{"compound": "γ-Y2Si2O7", "space_group": "P21/c", "system": "(010) surface, 10.8 Å film", "method": "r2SCAN", "ionization potential [eV]": 6.69}
{"compound": "beta-PtI2", "space_group": "P21/c", "system": "(001) surface, 10.2 Å film", "method": "HSE06@PBE", "ionization potential [eV]": 6.31}
{"compound": "tetragonal In2GaAs3", "space_group": "I-4m2", "system": "(1 0 0) slab, 6.3 Å slab", "method": "LDA", "ionization potential [eV]": 4.94}
{"compound": "rhombohedral Sb2SSeTe", "space_group": "R3m", "system": "two-dimensional structure, 1-layer", "method": "r²SCAN+D3(BJ)", "remark": "doubtful", "ionization potential [eV]": 5.99}
{"compound": "orthorhombic HfO2", "space_group": "Pca21", "system": "(1 0 0) slab, 7.9 Å slab", "method": "PW91", "ionization potential [eV]": 7.00}
{"compound": "Sb8Se6Te5S", "system": "two-dimensional structure", "method": "PBE", "remark": "doubtful", "ionization potential [eV]": 4.47}
{"compound": "rhombohedral Pb2SSe", "space_group": "R-3m", "system": "(10-10) slab, 4.9 Å slab", "method": "PBE", "ionization potential [eV]": 4.66}
{"compound": "GeO2", "system": "(101) film, about 7 Å thick, with Se for the outermost O", "method": "PBE0@PBE", "ionization potential [eV]": 6.04}
{"compound": "tetragonal Sc4InN5", "space_group": "I4/mmm", "system": "(1 1 0) slab, 9.1 Å slab", "method": "HSE03", "ionization potential [eV]": 4.21}
{"compound": "Al3P2As", "space_group": "P3m1", "system": "(11-20) surface, 7.8 Å film", "method": "r2SCAN", "ionization potential [eV]": 5.89}
{"compound": "AlN", "system": "film, in (110) orientation,, ~11 Å thick, outermost Al replaced by B", "method": "HSE06", "ionization potential [eV]": 7.32}
{"compound": "WMo3O12", "space_group": "Amm2", "system": "sheet, 2 layers", "method": "HSE06", "remark": "doubtful", "ionization potential [eV]": 8.69}